crystal & system & method & remark & Hubbard U of the defect level, U_eff, with q = 0 as the middle charge state [eV] \\
\hline
interstitial H near the interface of amorphous Al2O3 on amorphous InGaZn4O7 & 1.5 Å into the amorphous Al2O3 from interface 2, bonded to 1 O at charge +1, bonded to 2 Al at charge -1 & DFT-HSE06 & one site in one model; its depth differs with its charge; this method missed its lab check & -3.83 \\